Simulation summary

crystal & space group & system & theory & remark & formation energy [eV] \\
\hline
TaIrCu$_4$ & F-43m & neutral Ta vacancy, relative to the pure elements, supercell of 24 atoms & r2SCAN & - & 3.94 \\
Zr$_2$BiO$_2$ & I4/mmm & neutral Zr-on-Bi antisite, relative to the pure elements, supercell of 25 atoms & r2SCAN & - & 2.85 \\
Ge4Sb2Te7 & R-3m & neutral Te vacancy (site 2 of 4), 52-atom cell, from the pure elements & PET-MAD-S 1.6 (machine-learned potential) & doubtful: it includes the strain energy of another functional's geometry & 1.41 \\
Zr$_5$Sb$_3$ & P6$_3$/mcm & neutral Zr self-interstitial, Zr-rich environment, 32 atoms per supercell & HSE06 & doubtful: it includes the strain energy of another functional's geometry & 1.39 \\
InGa$_2$AlAs$_4$ & C2/m & neutral As-on-Ga antisite, relative to the pure elements, supercell of 32 atoms & HSE06 & doubtful: it includes the strain energy of another functional's geometry & 0.49 \\
Cu$_3$PS$_4$ & P-43m & neutral S self-interstitial, relative to the pure elements, supercell of 32 atoms & r2SCAN & - & 2.21 \\
Fe$_2$Pt$_3$Ni$_3$ & F222 & neutral Pt vacancy (next to 4 Fe, 6 Ni and 2 Pt), relative to the pure elements, supercell of 32 atoms & HSE06 & doubtful: it includes the strain energy of another functional's geometry & 2.14 \\
In$_2$Ga$_6$AsSb$_7$ & Cm & neutral Ga vacancy (site 5 of 6), relative to the pure elements, supercell of 48 atoms & PBEsol & - & 2.27 \\
SrCaCuGe$_2$Si & Fmmm & neutral Sr vacancy, relative to the pure elements, supercell of 24 atoms & SevenNet-l3i5 (machine-learned potential) & - & 2.73 \\
Zr$_2$Co$_2$Al & Immm & neutral Zr vacancy, relative to the pure elements, supercell of 30 atoms & HSE06 & doubtful: it includes the strain energy of another functional's geometry & 3.48 \\
SnPt$_2$S$_2$Se$_4$ & C2/m & neutral Pt-on-Se antisite (next to 3 Pt), relative to the pure elements, supercell of 27 atoms & HSE06 & doubtful: it includes the strain energy of another functional's geometry & 1.43 \\
Mg$_3$Ni$_8$Sn & Cm & neutral Ni vacancy (site 3 of 4), relative to the pure elements, supercell of 36 atoms & r2SCAN & - & 1.18 \\
Li$_2$IrSi$_3$ & P6$_3$/mmc & neutral N interstitial defect, relative to the pure elements, supercell of 36 atoms & r2SCAN & - & 0.34 \\
ZnPVO5 & C2/c & neutral P-on-V antisite, 32-atom cell, from the pure elements & HSE06 & doubtful: the cell's symmetry or starting geometry may have kept it from a lower structure & 6.93 \\
CsCl-type MnRh & - & neutral Rh vacancy, Mn-rich environment, 32 atoms per supercell & LDA & doubtful: it includes the strain energy of another functional's geometry & 2.53 \\
GaAl$_3$P$_2$As$_2$ & R3m & neutral P-on-Al antisite (next to 3 As and 1 P), relative to the pure elements, supercell of 32 atoms & PET-MAD-S 1.6 (machine-learned potential) & - & 2.68 \\